Computed values

crystal & symmetry & system & functional & total-energy difference E − E_P3m1 [meV atom⁻¹] \\
\hline
4H-silicon carbide & P6$_{3}$mc, no. 186 & initialized in the P63mc phase & MEAM (force field) & 1.46 \\